Computed values

YScSi2O7 (C2) by r²SCAN => theoretical band gap 5.29 eV
Mg2Pt (1 0 1) surface (I4/mcm) by r²SCAN => work function 3.89 eV
Cr3CAs (Cmcm) by r²SCAN => bulk modulus 111 GPa
Ca3Ag4Al7 (Immm) by r²SCAN => energy of formation -0.26 eV per atom
MgSb2Se4 (Cmc2_1) by r2SCAN+rVV10 => energy of formation -0.63 eV per atom
Ba4Nd2Cu6O13 (Fmmm) by r²SCAN (remark: 4f levels left out) => theoretical band gap 0.36 eV
Sr2SeCl2 (P-3m1) by r²SCAN => energy of formation -2.63 eV per atom
SrAl2Sb2O7 (R-3) by r²SCAN => net moment 0.00 μB per atom